Calculated properties

- HfO2, (100)-oriented slab, thickness ≈ 8 Å: HSE06@PBE ionization energy 8.41 eV
- β-Ge3N4, (0001) slab, film 7.7 angstroms in thickness: PBE ionization energy 5.94 eV
- MgCdZn2O4 in Amm2, orthorhombic, (010) slab, film 7.8 angstroms in thickness: PBEsol ionization energy 5.56 eV
- Sb6SSe4Te4, Si-for-Sb substitution (SiSb) (site 3 of 4) in a sheet, 16.7% Si doping: r²SCAN+D3(BJ)-ATM (remark: doubtful) ionization energy 4.88 eV
- monoclinic ZrO2 in P21/c, (010) surface, 5.2 Å film: HSE06@PBE ionization energy 5.01 eV
- Ge2STe in Cm, (010) surface, 8.1 Å film: PBEsol ionization energy 4.92 eV
- InSe in R3m, rhombohedral, two-dimensional structure, 1 layer thick: PBEsol+D3(BJ) ionization energy 5.96 eV
- rhombohedral GeTe, (11-20) slab, film 16.9 angstroms in thickness: PBEsol ionization energy 4.80 eV
- AgCuAs2Te2 in Pmn21, orthorhombic, (100) slab, film 4.4 angstroms in thickness: PBE ionization energy 4.82 eV
- HfSnS4 in Imma, orthorhombic, (110) slab, film 10.4 angstroms in thickness: PBE ionization energy 6.22 eV
- Zn5S2Se2Te in Imm2, orthorhombic, (100) slab, film 8.0 angstroms in thickness: optB88-vdW ionization energy 5.40 eV
- Ba2S3 in I41md, (110) surface, 8.3 Å film: optB88-vdW ionization energy 4.54 eV
- MgSnN2 in R3m, rhombohedral, (11-20) slab, film 3.4 angstroms in thickness: PBE+D3(BJ) ionization energy 5.35 eV
- SnSiC2 in P3m1, (11-20) surface, 8.4 Å film: PBE+D3(BJ) ionization energy 4.67 eV
- InGaTe5 in I-4, (100) surface, 4.0 Å film: LDA (remark: doubtful: the cell's symmetry or starting geometry may have kept it from a lower structure) ionization energy 5.10 eV
- AlP, two-dimensional structure: PBEsol ionization energy 5.41 eV